First-principles data

[r2SCAN+U] Rb2PbNiF6 (space group Fm-3m): electrons per atom (filled shells, Ni 3d) = 8.1, band centre from the valence band top (filled shells, Ni 3d) = -2.08 eV, electrons per atom (filled shells, F 2p) = 5.7, band centre from the valence band top (filled shells, F 2p) = -3.22 eV
[r2SCAN+U] LiTaMo2O6 (space group R3): electron mass (in the ab plane) = 4.8 m_e, electron mass (along c) = 10 m_e
[r2SCAN] NiPd2Te4 (space group C2/m): electrons per atom (filled shells, Te 5p) = 4.2, band centre from the Fermi level (filled shells, Te 5p) = -3.81 eV
[r2SCAN+rVV10] C2H8N6NiS2 (space group P2_1/c): electron density of states mass = 6.2 m_e, effective density of conduction states at 300 K = 3.8e+20 per cm³, distance to the next conduction band = 0.00 eV, hole mass = 7.7 m_e, hole density of states mass = 14 m_e, effective density of valence states at 300 K = 1.3e+21 per cm³